According to GW (G0W0 from PBEsol), rock-salt magnesium sulfide (-1.5% uniaxial strain along [110]) has a theoretical VBM–CBM gap of 4.10 eV.

At the HSE06@PBE level, CsKH2F4 (I422) shows a theoretical VBM–CBM gap of 8.61 eV.

At the HSE06 level, SiC (P-6m2) (-1.5% biaxial strain in the (0001) plane) shows a theoretical VBM–CBM gap of 2.55 eV. As measured, unstrained SiC (2H, P63mc) has a band gap of 3.33 eV.

At the RPBE level, bcc sodium shows a theoretical VBM–CBM gap of 0.00 eV. Experimentally, it has a band gap of 0 eV (bcc, a metal, no gap).

According to LDA, CuIr (P4/mmm) has a theoretical VBM–CBM gap of 0.00 eV.

At the r2SCAN level, KO3Br (R3m) shows a theoretical VBM–CBM gap of 4.06 eV.

According to PBE, titanium trialuminide (Cmmm) has a theoretical VBM–CBM gap of 0.00 eV. As measured, TiAl3 (phase not stated) has a band gap of 0 eV (metallic, no gap).

According to HSE06@PBE, wurtzite AlN (P63mc) (+1% biaxial strain in the (0001) plane) has a theoretical VBM–CBM gap of 5.33 eV. Measurements on unstrained AlN (2H, P63mc) find a band gap of 6.2 eV (300 K).